First-principles data

1. adsorbed 1,5-COD layer on Rh(211), 1.78 nm² cell, cod: 1,5-cyclooctadiene: optB88-vdW//rev-vdW-DF2 (remark: not checked against measurements; a forced packing, past saturation) mean adsorption energy per adsorbate (negative if bound) (3.4 per nm²) -1.55 eV
2. C6H6 overlayer on Mo(110), 1.12 nm² cell: RPBE//rev-vdW-DF2 (remark: not checked against measurements; a forced packing, past saturation) mean adsorption energy per adsorbate (negative if bound) (3.6 per nm²) 0.28 eV
3. an adlayer of NH3 on Al/Ir-terminated IrAl(110), 1.02 nm² cell: rev-vdW-DF2 (remark: not checked against measurements; lies above a mixture of thinner and denser layers in rev-vdW-DF2) mean adsorption energy per adsorbate (negative if bound) (6.8 per nm²) -0.39 eV
4. CH2CHCHCH2 overlayer on Ir(211), 1.09 nm² cell: optB88-vdW//rev-vdW-DF2 (remark: a forced packing, past saturation) mean adsorption energy per adsorbate (negative if bound) (4.6 per nm²) -1.48 eV, mean adsorption energy per adsorbate (negative if bound) (5.5 per nm²) -0.77 eV